Sc4Pd2Ga5 (P2/m)
functional: DFT (r2SCAN)
optical dielectric constant (real part, 633 nm): -6.8
imaginary permittivity ε″ at 633 nm: 16

Mg3Ag3Ga8 (Immm)
functional: DFT (r2SCAN)
optical dielectric constant (real part, 633 nm): -13
imaginary permittivity ε″ at 633 nm: 43

Cu4AgSn (F-43m)
functional: DFT (r2SCAN)
optical dielectric constant (real part, 633 nm): -15
imaginary permittivity ε″ at 633 nm: 22

WMnRu2 (Fm-3m)
functional: DFT (r2SCAN)
optical dielectric constant (real part, 633 nm): 25
imaginary permittivity ε″ at 633 nm: 39

Hf6Rh5Zn (Immm)
functional: DFT (r2SCAN)
optical dielectric constant (real part, 633 nm): -4.9
imaginary permittivity ε″ at 633 nm: 11

HfTi2 (P6/mmm)
functional: DFT (r2SCAN)
optical dielectric constant (real part, 633 nm): 1.4
imaginary permittivity ε″ at 633 nm: 29

Nb6Rh5Ir (Immm)
functional: DFT (r2SCAN)
optical dielectric constant (real part, 633 nm): 5.6
imaginary permittivity ε″ at 633 nm: 34

Y2PdGa (Amm2)
functional: DFT (r2SCAN)
optical dielectric constant (real part, 633 nm): -2.8
imaginary permittivity ε″ at 633 nm: 16

MgPd3 (Pmmn)
functional: DFT (r2SCAN)
optical dielectric constant (real part, 633 nm): -4.2
imaginary permittivity ε″ at 633 nm: 20

Pt5TlP (P4/mmm)
functional: DFT (r2SCAN)
optical dielectric constant (real part, 633 nm): 3.2
imaginary permittivity ε″ at 633 nm: 29

ScZnSi (P63/mmc)
functional: DFT (r2SCAN)
optical dielectric constant (real part, 633 nm): 5.1
imaginary permittivity ε″ at 633 nm: 19

Y4MgZn3 (Pmmm)
functional: DFT (r2SCAN)
optical dielectric constant (real part, 633 nm): 0.90
imaginary permittivity ε″ at 633 nm: 19

Cs2Au3Tl (Pmma)
functional: DFT (r2SCAN)
optical dielectric constant (real part, 633 nm): 2.3
imaginary permittivity ε″ at 633 nm: 18

TiMn2Fe (F-43m)
functional: DFT (r2SCAN)
optical dielectric constant (real part, 633 nm): -0.76
imaginary permittivity ε″ at 633 nm: 30

SrYPt2P2 (P-3m1)
functional: DFT (r2SCAN)
optical dielectric constant (real part, 633 nm): -3.1
imaginary permittivity ε″ at 633 nm: 8.5

Mo2Ga3Al4 (C2/m)
functional: DFT (r2SCAN)
optical dielectric constant (real part, 633 nm): 16
imaginary permittivity ε″ at 633 nm: 18